At the LDA level, cubic GeTe (Fm-3m) shows an enthalpy of formation of -0.10 eV/atom. Experiment gives GeTe (R3m) a formation enthalpy of -33.4 kJ/mol (298 K).

According to HSE06, tetragonal AuGaS₂ (No. 122) has an enthalpy of formation of -0.44 eV/atom.

According to r2SCAN, orthorhombic Sc₂SbTe (No. 59) has an enthalpy of formation of -1.29 eV/atom.

At the SCAN+rVV10 level, orthorhombic Nb₃InN (No. 63) (remark: doubtful: it includes the strain energy of another functional's geometry) shows an enthalpy of formation of -0.61 eV/atom.

According to MACE-MPA-0 (machine-learned potential), rhombohedral Pb₅SnZnTe₇ (No. 160) has an enthalpy of formation of -0.37 eV/atom.

At the GAM level, trigonal Cd₃STe₂ (No. 156) shows an enthalpy of formation of -0.40 eV/atom.

According to revTPSS, rhombohedral ordered Sn₀.₄Si₀.₂Ge₀.₄ (No. 160) has an enthalpy of formation of 0.11 eV/atom.

According to PBEsol, rhombohedral ordered Mg₀.₄Zn₀.₆S₀.₈Te₀.₂ (No. 160) has an enthalpy of formation of -0.86 eV/atom.

At the PBEsol level, rhombohedral PbSi₈C (No. 160) shows an enthalpy of formation of 0.37 eV/atom.

At the PBEsol level, cubic IrCu (No. 221) shows an enthalpy of formation of 0.32 eV/atom.

At the TM level, rhombohedral CdAsP (No. 160) (remark: doubtful: it includes the strain energy of another functional's geometry) shows an enthalpy of formation of 0.17 eV/atom.

According to PBEsol, tetragonal Ti₄Mn₃Fe (No. 139) (I4/mmm configuration, 50% heteroatomic pairs) has an enthalpy of formation of -0.34 eV/atom.

According to HSE06, tetragonal InYPd₅AsP (No. 99) (remark: doubtful: it includes the strain energy of another functional's geometry) has an enthalpy of formation of -0.95 eV/atom.

At the MACE-MPA-0 (machine-learned potential) level, Ge5Si5C4 (R3m) shows an enthalpy of formation of 0.40 eV/atom.

According to PBEsol, rhombohedral AgF₂H (No. 166) has an enthalpy of formation of -1.27 eV/atom.

According to PBEsol, monoclinic YScN₂ (No. 5) has an enthalpy of formation of -1.93 eV/atom.

At the r2SCAN level, monoclinic Co₂PdNi₂ (No. 12) (remark: doubtful: it includes the strain energy of another functional's geometry) shows an enthalpy of formation of 0.04 eV/atom.

According to GAM, rhombohedral TiAlBr₆ (No. 148) has an enthalpy of formation of -0.84 eV/atom.

According to rev-vdW-DF2, monoclinic ordered BiScSe₂Te₀.₂₅S₀.₇₅ (No. 6) has an enthalpy of formation of -1.03 eV/atom.

At the BEEF-vdW level, TaSnSSe3 (P3m1) (remark: doubtful: it includes the strain energy of another functional's geometry) shows an enthalpy of formation of -0.53 eV/atom.

According to vdW-DF-C09, SbGa3Se6 (P21/m) (remark: doubtful: it includes the strain energy of another functional's geometry) has an enthalpy of formation of -0.43 eV/atom.

According to HSE06, SrAgIn (P-62m) has an enthalpy of formation of -0.38 eV/atom.

At the r2SCAN level, tetragonal WAl₃ (No. 139) shows an enthalpy of formation of -0.13 eV/atom.

At the MACE-MPA-0 (machine-learned potential) level, CaAg2O4 (I41/a) shows an enthalpy of formation of -1.10 eV/atom.

According to SevenNet-l3i5 (machine-learned potential), CaBPO5 (P3121) has an enthalpy of formation of -2.66 eV/atom.

According to r2SCAN, Ti8Ni (I4/mmm) has an enthalpy of formation of 0.01 eV/atom.

According to LDA, trigonal ordered PbHg₂S₀.₅Se₂.₅ (No. 156) (remark: doubtful: it includes the strain energy of another functional's geometry) has an enthalpy of formation of -0.23 eV/atom.

At the vdW-DF-cx level, Au2Cu3 (R-3m) (remark: doubtful: it includes the strain energy of another functional's geometry) shows an enthalpy of formation of 0.07 eV/atom.

At the optB86b-vdW level, VSi2C3 (Cmc21) (Cmc21 order with 33% unlike pairs) (remark: doubtful: it includes the strain energy of another functional's geometry) shows an enthalpy of formation of -0.06 eV/atom.

According to WC, tetragonal LaBi₂O₄I (No. 123) (remark: doubtful: it includes the strain energy of another functional's geometry) has an enthalpy of formation of -1.98 eV/atom.

According to PET-MAD-S 1.6 (machine-learned potential), orthorhombic Hf₂NbC₂N (No. 44) has an enthalpy of formation of -1.27 eV/atom.

At the HSE06 level, monoclinic Sr₂CaMgCu₄P₄ (No. 12) (remark: doubtful: it includes the strain energy of another functional's geometry) shows an enthalpy of formation of -0.81 eV/atom.